Simulation summary

orthorhombic La2 Rh4 Zn3 (Cmce, no. 64) by r2SCAN meta-GGA => reflectance at a wavelength of 450 nm 53 %, reflectance at a wavelength of 550 nm 55 %, reflectance at a wavelength of 633 nm 55 %, reflectance at a wavelength of 650 nm 55 %
orthorhombic Cr2 O4 Si1 (Fddd, no. 70) by r2SCAN+U => ratio of bulk modulus to shear modulus 1.74, longitudinal acoustic velocity 6.99 km s⁻¹, transverse acoustic velocity 3.99 km s⁻¹, mean sound velocity vm 4.43 km s⁻¹, θ_Debye 593 K, minimum lattice contribution to the thermal conductivity 1.7 W/(m K)
monoclinic F7 Hf1 Y1 (P21, no. 4) by r2SCAN shifted to the HSE06 gap => long-wavelength index of refraction 1.47, high-frequency relative permittivity 2.15, real refractive index (589 nm) 1.47, long-wavelength Δn 0.013, 589 nm birefringence 0.014, Abbe no. 92
monoclinic Sb2 Sc6 Se3 Sn1 (C2/m, no. 12) by r2SCAN meta-GGA => Drude plasma frequency 3.69 eV, rms band velocity at the Fermi level 5.79 ×10⁵ m/s, λ × ρ0 21.5 ×10⁻¹⁶ Ω m², ħω_p,min 3.55 eV, plasma frequency along the direction where it is highest 3.80 eV, ρ0λ along the best axis 20.5 ×10⁻¹⁶ Ω m²
K2MoO3(C2O4)·H2O (P21/c) by r2SCAN+U+rVV10 => hole effective mass at 12° from the a* axis 25 mₑ, hole effective mass along the b axis 27 mₑ
rhombohedral Mg1 S1 (R3m, no. 160) by r2SCAN meta-GGA => electron DOS mass mde 0.28 mₑ, Nc at 300 K 3.7e+18 cm^-3, energy separation to the next conduction band 0.56 eV, mh* 2.4 mₑ, hole density-of-states effective mass 3.5 mₑ, hole effective density of states (Nv) at 300 K 1.6e+20 cm^-3
tetragonal Cu1 Pd1 Si2 Y1 (I-4m2, no. 119) by r2SCAN meta-GGA => EFG tensor eigenvalue Vzz for Cu 0.08 ×10²¹ V/m², electric field gradient asymmetry η at the copper nucleus 0.00, Cu quadrupolar coupling constant CQ (absolute value) 0.428 MHz, max. NQR freq. (Cu) 0.214 MHz, EFG tensor eigenvalue Vzz for Si 0.66 ×10²¹ V/m², electric field gradient asymmetry η at the silicon nucleus 0.63
La4YSe5 (I4/m) by r2SCAN+rVV10 (remark: metallic, and in good metals electrons carry most of the heat) => ratio of bulk modulus to shear modulus 2.25, longitudinal acoustic velocity 4.42 km s⁻¹, transverse acoustic velocity 2.34 km s⁻¹, mean sound velocity vm 2.61 km s⁻¹, θ_Debye 258 K, minimum lattice contribution to the thermal conductivity 0.56 W/(m K)
tetragonal Hf1 Rh2 Si2 (I4/mmm, no. 139) by r2SCAN meta-GGA => heat of formation -0.97 eV atom⁻¹
RbPbVBr6 (C2) by r2SCAN+U+rVV10 => formation energy relative to the convex hull 65 meV/atom, density ρ 4.21 g cm⁻³, E_form (SOC) -1.189 eV atom⁻¹
orthorhombic Hf1 Zr3 (Pmmn, no. 59) by r2SCAN meta-GGA => worst-axis resistivity scaling figure of merit ρ0 × λ 18.2 ×10⁻¹⁶ Ω m²
C2H12GaN2O11P3 (Cc) by r2SCAN+rVV10 => per-atom electron population of the occupied N(2p) states 3.9, band center ε_2p − E_VBM of occupied N states -6.91 eV, per-atom electron population of the occupied H(1s) states 0.5, band center ε_1s − E_VBM of occupied H states -6.19 eV, per-atom electron population of the occupied Ga(4s) states 0.5, band center ε_4s − E_VBM of occupied Ga states -7.47 eV
monoclinic Al1 K5 O22 W6 (C2, no. 5) by r2SCAN+SOC => spin splitting of the valence band 0.00 meV, SOC-induced conduction-band spin splitting 9 meV, conduction band spin splitting parameter αc 0.12 eV Å
CaMg2Ga2N4 (Cm) by r2SCAN+SOC => band gap Eg including spin-orbit coupling (r2SCAN) 2.18 eV
monoclinic Li2 Na2 O6 Te1 Zn1 (C2, no. 5) by r2SCAN shifted to the HSE06 gap => long-wavelength index of refraction 1.75, high-frequency relative permittivity 3.08, real refractive index (589 nm) 1.78, long-wavelength Δn 0.041, 589 nm birefringence 0.044, Abbe no. 47
hexagonal Ba3 Ca2 F1 O12 P3 (P63/m, no. 176) by r2SCAN meta-GGA => NN P–O separation 1.54 Å, NN Ca–O separation 2.45 Å, NN Ba–F separation 2.50 Å
BaPuCl6 (R-3) by r2SCAN+U => heat of formation -2.34 eV atom⁻¹
tetragonal As1 O1 Th1 Ti1 (P4/nmm, no. 129) by r2SCAN meta-GGA => per-atom electron population of the occupied Th(6d) states 1.9, occupied Th 6d band centre relative to EF -4.78 eV, per-atom electron population of the occupied Th(5f) states 0.6, occupied Th 5f band centre relative to EF -3.78 eV, per-atom electron population of the occupied Ti(3d) states 3.0, occupied Ti 3d band centre relative to EF -1.57 eV
tetragonal Ag1 Cd2 Ga1 S4 (I-42m, no. 121) by r2SCAN meta-GGA => bulk modulus B 64 GPa
Nb12RuAl3 (Pmmm) by r2SCAN meta-GGA => volume-specific absorption cross-section σ_abs/V of a small sphere in H₂O (400–700 nm) 11 μm²/μm³, volume-specific absorption cross-section σ_abs/V of a small sphere in H₂O (700–1350 nm) 3.2 μm²/μm³
tetragonal Cs2 O9 Te4 (I-42d, no. 122) by r2SCAN meta-GGA => per-atom electron population of the occupied Cs(5p) states 6.0, band center ε_5p − E_VBM of occupied Cs states -6.91 eV, per-atom electron population of the occupied Te(5s) states 1.4, band center ε_5s − E_VBM of occupied Te states -8.13 eV, per-atom electron population of the occupied Te(5p) states 1.9, band center ε_5p − E_VBM of occupied Te states -4.32 eV
Mn3CoSi4 (R3) by r2SCAN meta-GGA => volume 11.5 Å3/atom
monoclinic B1 Cd1 F4 I1 (C2/m, no. 12) by r2SCAN+rVV10 => calculated Eg^dir (with SOC) 3.45 eV
trigonal Ba1 Cu2 Sb2 Sr1 (P-3m1, no. 164) by r2SCAN+rVV10 => per-atom electron population of the occupied Sb(5p) states 4.7, occupied Sb 5p band centre relative to EF -2.82 eV